DFT results

According to RPBE//rev-vdW-DF2, the surface reaction BHN(C(CH3)(NCH(CH3)2))(CH(CH3)2)(ads) → BN(C(CH3)(NCH(CH3)2))(CH(CH3)2)(ads) + H(ads) on Cu(111) (remark: not checked against measurements) has a ΔE_r (each adsorbed species calculated separately) of -0.07 eV.

According to HSE06-D3(BJ)//r²SCAN+rVV10, the reaction C2H2(g) → C2H2* (addition to dangling bonds; one C atom bonds to each site) at an atom of a step's edge and the lower terrace's nearest (bare C and bare Si) on otherwise H-terminated 4H-SiC(0001) with bilayer steps (periodic surface cell, 2.62 nm²) (remark: not checked against measurements) has an energy of reaction, from isolated reactants to product of -5.22 eV.

At the rev-vdW-DF2//r²SCAN+rVV10 level, the reaction Hf(OtBu)4 → Hf(OtBu)3* + OtBu* (Hf(OtBu)4 = tetrakis(tert-butoxo)hafnium) at a full inhibitor layer of butanal (bound by butanal → C4H7O* + ½ H2; 3.8 per nm²), less one molecule per cell, on bare (0001) face of ruthenium (simulation cell cross-section 1.57 nm²) (remark: not checked against measurements; the inhibitors move aside, over an unknown barrier) shows a reaction energy to the adsorbed products, relative to the separated reactants of 0.01 eV.

According to PBE0-D3(BJ) on r²SCAN+rVV10 geometries, the reaction Si-O + HF → Si-F + H-O of one molecule with one Si-O bond in borophosphosilicate glass with three B and two P to 14 Si (modelled as Si28B6P4O75) (mean over 3 typical bonds) (remark: the same calculation in r2SCAN+rVV10 missed its lab check on reaction energies; the glass is a bond-switching model) has a Δ_rE relative to the infinitely separated molecule and glass, negative if exoergic of 0.09 eV.